Simulation summary

Within r²SCAN, hexagonal Ho₃CuSiS₇ [P6₃] is found to have an electron mass (in the ab plane) of 0.87 m_e and an electron mass (along c) of 0.72 m_e. Within r²SCAN+rVV10, triclinic C₁₇H₁₃NO [P-1] is found to have an electron mass (at 10° from b) of 2.1 m_e, an electron mass (at 10° from a) of 4.6 m_e and an electron mass (at 5° from the normal to the ab plane) of 18 m_e. CeCrTiO6 [P42nm] was studied in r²SCAN+U, where its electron mass (in the ab plane) equals 3.9 m_e and its electron mass (along c) equals 42 m_e. monoclinic Sr₆Te₃Se₂S [C2/m] was studied in r²SCAN+rVV10, where its electron mass (along [10−1]) equals 0.39 m_e and its electron mass (across that direction) equals 0.38 m_e. Within r²SCAN, orthorhombic BaCe₂ZnN₄ [Cmcm] is found to have an electron mass (along a) of 3.0 m_e, an electron mass (along c) of 20 m_e and an electron mass (along b) of 32 m_e. Within r²SCAN, Li3CeBi2S6 [C2/m] is found to have an electron mass (at 2° from a) of 1.1 m_e, an electron mass (along b) of 1.5 m_e and an electron mass (at 2° from the normal to the ab plane) of 1.9 m_e. triclinic C₁₈H₂₀CuN₂O₄ [P-1] was studied in r²SCAN+rVV10, where its electron mass (at 20° from the normal to the ab plane) equals 18 m_e and its electron mass (at 9° from a) equals 48 m_e. Within r²SCAN+rVV10, triclinic CsPuHCl₆ [P1] is found to have an electron mass (along c) of 35 m_e. Within r²SCAN, monoclinic PbPu(HF₂)₂F₄ [C2/m] is found to have an electron mass (along b) of 15 m_e. trigonal LiTl₂RhBr₆ [P-3m1] was studied in r²SCAN+rVV10, where its electron mass (in the ab plane) equals 0.74 m_e and its electron mass (along c) equals 7.1 m_e. orthorhombic CsTl₄Br₅ [Immm] was studied in r²SCAN+rVV10, where its electron mass (along a) equals 0.40 m_e, its electron mass (along b) equals 0.44 m_e and its electron mass (along c) equals 1.3 m_e. Within r²SCAN+rVV10, orthorhombic NaGaCl₄ [P2₁2₁2₁] is found to have an electron mass (along a) of 0.56 m_e, an electron mass (along b) of 0.58 m_e and an electron mass (along c) of 0.62 m_e. Within r²SCAN+rVV10, RbYMnSe3 [Cmcm] is found to have an electron mass (along c) of 1.9 m_e, an electron mass (along a) of 2.0 m_e and an electron mass (along b) of 19 m_e. Within r²SCAN+rVV10, SrSnSe2 [Pmn21] is found to have an electron mass (along c) of 0.13 m_e, an electron mass (along a) of 0.27 m_e and an electron mass (along b) of 10 m_e. monoclinic Sr₄BiO₇ [P2₁] was studied in r²SCAN, where its electron mass (at 5° from c) equals 5.5 m_e, its electron mass (along b) equals 9.4 m_e and its electron mass (at 5° from the normal to the bc plane) equals 29 m_e. monoclinic Y₂GeS₅ [P2₁/c] was studied in r²SCAN, where its electron mass (along b) equals 0.71 m_e, its electron mass (at 2° from the normal to the bc plane) equals 1.2 m_e and its electron mass (at 2° from c) equals 2.5 m_e. monoclinic Y₄C₇ [P2₁/c] was studied in r²SCAN, where its electron mass (along a) equals 0.51 m_e, its electron mass (along b) equals 1.5 m_e and its electron mass (normal to the ab plane) equals 1.6 m_e. rhombohedral Sr₃CdPdO₆ [R-3c] was studied in r²SCAN, where its electron mass (in the ab plane) equals 4.3 m_e and its electron mass (along c) equals 5.7 m_e. Within r²SCAN+U+rVV10, trigonal Cs₃KMn₂Cl₈ [P-3m1] is found to have an electron mass (in the ab plane) of 0.56 m_e and an electron mass (along c) of 0.62 m_e. Within r²SCAN+U, LTT Pr₂NiO₄ is found to have an electron mass (in the ab plane) of 0.58 m_e and an electron mass (along c) of 0.87 m_e. Within r²SCAN+U+rVV10, monoclinic MnGeBr₄ [C2/m] is found to have an electron mass (along b) of 0.34 m_e, an electron mass (along c) of 0.44 m_e and an electron mass (normal to the bc plane) of 5.8 m_e. Within r²SCAN, β-CdP₂ is found to have an electron mass (in the ab plane) of 0.53 m_e and an electron mass (along c) of 0.85 m_e. Within r²SCAN+rVV10, hexagonal Ba₂Ag₂AsP [P-6m2] is found to have an electron mass (in the ab plane) of 0.43 m_e and an electron mass (along c) of 1.2 m_e. triclinic Ba₄(HF₂)(PF₆)₃F₄ [P-1] was studied in r²SCAN, where its electron mass (at 9° from [1−11]) equals 0.57 m_e, its electron mass (at 13° from [110]) equals 0.67 m_e and its electron mass (at 29° from the normal to the bc plane) equals 0.70 m_e.